Computed values

Compound & System & Method & PKA displacement at t = 3.59 fs [Å] & PKA displacement at t = 5.06 fs [Å] & PKA displacement at t = 7.39 fs [Å] & PKA displacement at t = 10.83 fs [Å] & PKA displacement at t = 16.9 fs [Å] & PKA displacement at t = 24.93 fs [Å] \\
\hline
Si$_{3}$N$_{4}$ & Si primary knock-on atom (PKA), β-Si3N4 structure, bonded to 4 N, 182-atom cell at 0 K, kicked about 3° off [10-10], 51° from pointing at a bonded neighbour, on a line that passes 1.1 Å from the Si atom 2.8 Å ahead, one trajectory after a recoil of 35.7 eV & r2SCAN molecular dynamics & 0.55 & 0.76 & 1.06 & 1.47 & 2.03 & 2.53 \\